Calculated properties

Ca2Pt3ZnGe4 (P-4m2) | DFT-r2SCAN | mean atoms-in-molecules (AIM) charge on Ca: 1.44 e | mean atoms-in-molecules (AIM) charge on Pt: -1.23 e | mean atoms-in-molecules (AIM) charge on Zn: 0.23 e | mean atoms-in-molecules (AIM) charge on Ge: 0.14 e
Ca4SnSe5 (C2/m, No. 12) | r2SCAN+rVV10 shifted to the HSE06 gap | index of refraction at 589 nm for light polarized 58° from the c-axis: 2.71 | RI at 589 nm (along b): 2.72 | n (λ = 589 nm, E at 29° to a): 2.74
Li2PdPtH6 (R-3, No. 148) | DFT-r2SCAN | σ_abs/V for a small spherical nanoparticle in water at λ = 400–700 nm: 22 μm²/μm³ | σ_abs/V for a small spherical nanoparticle in water at λ = 700–1350 nm: 7.9 μm²/μm³
HfNi2Zn3 (P6/mmm) | DFT-r2SCAN | incompressibility: 154 GPa
RbH3Cl4 (R-3c) | DFT-r2SCAN | electron effective mass in the ab plane: 0.43 m_e | conduction-band effective mass along c: 0.57 m_e
LaNi4CuGa2 (R-3m, No. 166) | DFT-r2SCAN | DOS(E_F): 0.45 per eV per atom
simple cubic elemental antimony | r2SCAN+rVV10 | imaginary part of the dielectric constant due to interband transitions at 0.5 eV: 47 | imaginary part of the dielectric constant due to interband transitions at 0.75 eV: 23 | imaginary part of the dielectric constant due to interband transitions at 1 eV: 35 | imaginary part of the dielectric constant due to interband transitions at 1.25 eV: 62 | imaginary part of the dielectric constant due to interband transitions at 1.5 eV: 23 | imaginary part of the dielectric constant due to interband transitions at 2 eV: 7.4
CsCuThSe3 (Cmcm, No. 63) | r2SCAN+rVV10 | calculated lowest direct energy gap with spin–orbit effects: 1.95 eV
Hf2CoP (P2_1/m, No. 11) | DFT-r2SCAN | minimum cobalt–phosphorus bond distance d_min: 2.29 Å | minimum hafnium–cobalt bond distance d_min: 2.62 Å
NiPtZn3 (C2/c, No. 15) | DFT-r2SCAN | E_f: -0.38 eV atom⁻¹
La2AgAu4Zn3 (P-4m2, No. 115) | DFT-r2SCAN | E_f: -0.56 eV atom⁻¹
Au6Bi5 (Cmmm, No. 65) | DFT-r2SCAN | d_NN(Au–Au): 2.66 Å | minimum gold–bismuth bond distance d_min: 2.90 Å
Y2Pd2Al3 (C2/m) | DFT-r2SCAN | yttrium 4d occupation number per atom: 2.0 | band center ε_4d − E_F of occupied Y states: -2.18 eV | palladium 4d occupation number per atom: 9.3 | band center ε_4d − E_F of occupied Pd states: -3.88 eV | aluminum 3p occupation number per atom: 2.3 | band center ε_3p − E_F of occupied Al states: -2.87 eV
silver(I) tellurate (Ag2TeO4) (Pbam, No. 55) | DFT-r2SCAN | onset of interband transitions: 0.85 eV | total solar absorptance of an opaque surface: 83 % | visible light transmission (VLT) through a 10 nm film: 82 % | width of the hyperbolic region: 0.00 eV | mean imaginary part of the interband dielectric function from 800 to 2500 nm: 1.2
LaBe3P3 (Pnma, No. 62) | DFT-r2SCAN | colour parameter L*: 68 | a* value: 0.00 | colour coordinate b*: -5 | C*: 5
Ta5Mo3 (C2/m) | DFT-r2SCAN | σ_abs/V for a small spherical nanoparticle in water at λ = 400–700 nm: 11 μm²/μm³ | σ_abs/V for a small spherical nanoparticle in water at λ = 700–1350 nm: 4.5 μm²/μm³